Computed values

formula & symmetry & theory & result & experiment \\
\hline
schiavinatoite (NbBO₄) & - & r²SCAN & density 5.23 g/cm³; energy above competing phases -53 meV/atom; cohesive energy 6.80 eV/atom & density = 5.27 g/cm³ (zircon type, X-ray density) \\
BeGeN₂ & Pna2₁ & r²SCAN+U & density 4.96 g/cm³; energy above competing phases -161 meV/atom & - \\
Sc₃IrAg₂ & P3̄m1 & r²SCAN & density 8.08 g/cm³; energy above competing phases 19 meV/atom; cohesive energy 4.71 eV/atom; states at Fermi level 0.78 per eV per atom & - \\
Dy₂Zr₂O₇ & Fd3̄m & HSE06 & density 7.18 g/cm³; energy above competing phases 51 meV/atom & Dy2Zr2O7 (fluorite, Fm-3m): density = 7.273 g/cm³ (theoretical full density) \\
Ga2CrTe4 & P-3m1 & r²SCAN & density 5.47 g/cm³; energy above competing phases 46 meV/atom; cohesive energy 3.00 eV/atom; states at Fermi level 0.36 per eV per atom & - \\
ilmenite-type MgSnO3 & R-3 & r²SCAN+rVV10 & density 5.67 g/cm³; energy above competing phases 5 meV/atom; cohesive energy 5.14 eV/atom & - \\
Na₂PtS₃ & C2/m & r²SCAN+rVV10 & density 4.95 g/cm³; energy above competing phases -13 meV/atom; cohesive energy 3.82 eV/atom & - \\
Sc2SBr2 & R-3m & rev-vdW-DF2 & density 4.15 g/cm³; energy above competing phases -41 meV/atom; states at Fermi level 0.40 per eV per atom & - \\
Sr₃Ir & Cmcm & r²SCAN & density 5.15 g/cm³; energy above competing phases 48 meV/atom; cohesive energy 3.30 eV/atom; states at Fermi level 0.58 per eV per atom & - \\
ScHfSn & P4/nmm & PBEsol & density 8.37 g/cm³; energy above competing phases 17 meV/atom; states at Fermi level 0.69 per eV per atom & - \\
SrAu₂S₂ & I4₁/amd & r²SCAN & density 7.42 g/cm³; energy above competing phases 2 meV/atom; cohesive energy 3.96 eV/atom & - \\
corundum-type Mg₄Nb₂O₉ & - & r²SCAN+rVV10 & density 4.43 g/cm³; energy above competing phases -14 meV/atom; cohesive energy 6.14 eV/atom & - \\